Computed values

crystal & system & theory & result \\
\hline
OH adsorbed on bare W(110) & coverage 0.88 per nm², intact & rev-vdW-DF2 & shortest O-W bond length between adsorbate and surface 2.13 angstrom \\
tBuCOOH adsorbed on bare monoclinic WO3(001) & intact molecule, surface coverage 0.92 nm^-2 & r2SCAN+rVV10 & shortest O-W bond length between adsorbate and surface 2.20 angstrom; closest H···O hydrogen-bonding contact from adsorbate O-H to the acceptor O 1.60 angstrom; largest change in d(C–O) from the free to the adsorbed molecule -0.056 angstrom; largest change in d(O–H) from the free to the adsorbed molecule 0.033 angstrom; largest change in carbon-carbon bond length on adsorption -0.011 angstrom \\